Si-N bond breaking by H3PO4(aq) in SiCN modeled as a SiF3-NHCH3 cluster (3 additional explicit water molecules, 1 M etchant, associative mechanism) was studied in r2SCAN-D4/SMD//B3LYP-D4 (remark: this method missed its lab check), where its relative Gibbs energy of intermediate 4 (adduct, 25 °C, separated reactants taken as zero) equals -70.9 kJ/mol, its free energy of TS5 (Si-N bond breaking) at 25 °C with respect to the separated reactants equals -6.9 kJ/mol and its product-complex free energy at 25 °C, referenced to the free reactants equals -100.1 kJ/mol. the aqueous cleavage of the Si-O bond of Si(OSiH3)F2-OSiH3 (a cluster model of SiO2) by acid hydrolysis with H3O⁺ (1 further explicit water, etchant at 1 mol/L, associative path) was studied in PBE0-D3(BJ)/SMD//B3LYP-D4 (remark: this method missed its lab check; with so few waters the separated reactants lie too high, so the etchant seems too reactive), where its relative Gibbs energy of intermediate 4 (adduct, 25 °C, separated reactants taken as zero) equals 91.8 kJ/mol, its free energy of intermediate 5 (adduct) at 25 °C with respect to the separated reactants equals 90.8 kJ/mol, its ΔG(isolated reactants → Si–O cleavage TS4) at 25 °C equals 92.2 kJ/mol and its product-complex free energy at 25 °C, referenced to the free reactants equals 59.8 kJ/mol. Within PBE0-D3(BJ)/SMD//B3LYP-D4, the aqueous cleavage of the Ti-N bond of Ti(NH2)3-NHTi(NH2)3 (a cluster model of a nitrogen-rich nitride of Ti) by HO2⁻ (keeping its O-O bond) (3 additional explicit waters, etchant concentration 1 mol/L, via initial coordination of the entering group to the metal) (remark: this method missed its lab check; includes the metal's uptake of water; the metal may hold too few waters; forms with a further bridge, which can be much lower, were left out) is found to have a ΔG(I4) relative to reactants at infinite separation, bond intact, new group other than water on the metal, 25 °C of -387.1 kJ/mol, a ΔG(isolated reactants → Ti–N cleavage TS4) at 25 °C of -350.1 kJ/mol and a product-complex free energy at 25 °C, referenced to the free reactants of -377.6 kJ/mol. the aqueous cleavage of the Si-N bond of Si(OH)-NH at a corner of the cage Si4(NH)6, whose other corners bear H (a cluster model of silicon nitride) by H3PO4 (3 further explicit waters, etchant at 1 mol/L, associative path) was studied in PBE0-D3(BJ)/SMD//B3LYP-D4 (remark: this method missed its lab check), where its relative Gibbs energy of intermediate 4 (adduct, 25 °C, separated reactants taken as zero) equals -39.0 kJ/mol and its ΔG(separated reactants → Si-N cleavage TS3) at 25 °C equals -35.7 kJ/mol. H3PO4-assisted hydrolysis of the Si–N bond in the silicon nitride cluster model Si(NH2)3-NH2 in aqueous solution (3 additional explicit water molecules, 1 M etchant, associative mechanism) was studied in ωB97M-V/SMD//B3LYP-D4 (remark: this method missed its lab check), where its relative Gibbs energy of intermediate 4 (adduct, 25 °C, separated reactants taken as zero) equals -70.6 kJ/mol and its ΔG(isolated reactants → Si–N cleavage TS4) at 25 °C equals -33.9 kJ/mol.